| crystal | method | remark | adsorption energy from the free atom (negative if bound) [eV] |
|---|---|---|---|
| a single Ag adatom on Mo(110) under 3% of biaxial tension | RPBE | the same calculation in r2SCAN+rVV10 missed its lab check on metal adatoms | -2.250 |
| a single Co adatom on Cu(100) with Au in a quarter of its top layer | RPBE | the same calculation in r2SCAN+rVV10 missed its lab check on metal adatoms; the added element's arrangement is assumed | -2.517 |
| one adsorbed Hf atom on the bare (100) surface of TiC | RPBE | the same calculation in r2SCAN+rVV10 missed its lab check on metal adatoms | -4.052 |